Computed values

Within PET-OMat-S (machine-learned potential), V5Al in P4/mmm is found to have a G_VRH of 40.39 GPa, a Hill-averaged Young's modulus of 111.6 GPa, a c11 of 238.9 GPa, a c12 of 121.1 GPa, a c13 of 114.6 GPa and a c33 of 231.2 GPa.
Within DFT-HSE06, AlV3O6 in R3 (remark: not the ground state) is found to have a cell volume per atom of 9.7 A^3/atom.